First-principles data

compound  symmetry  system  theory  result
Be4 Po1 Se3  Pmm2, #25  -  r²SCAN+rVV10  net magnetization 0.00 Bohr magnetons per atom
Cs3 F12 O28 V13  I$\bar{4}$3m, #217  face: (1 1 0)  r2SCAN  surface area fraction of the dominant form on the equilibrium crystal shape 89 %; flatness of the minimum-surface-energy crystal shape 1; elongation of the equilibrium crystal shape 1; E$_{f}$ of a 5 nm nanoparticle -2.650 eV/atom; area fraction of {110} facets in the Wulff shape 0.0 %
Ba1 Cs1 F12 K2 Li1 Mg3  Cmcm, #63  -  r²SCAN+rVV10  net magnetization 0.00 Bohr magnetons per atom
LiZn2InTe4  Pmn21  -  HSE06  atomic volume 30.9 A^3/atom
Co2 P2 Y1(101) surface  I4/mmm, #139  -  r2SCAN  surface energy σ 1.64 J m⁻²
Co12 K1 Nd12 Si12  Cmmm, #65  -  r²SCAN+rVV10  shear modulus μ 23 GPa; tensile modulus 56 GPa
GdBi11Ge12Te36  P3  -  r²SCAN+rVV10  atomic volume 34.2 A^3/atom
Cu6 Pd25 S14 Tl1  Pm, #6  -  r2SCAN  atomic volume 15.7 A^3/atom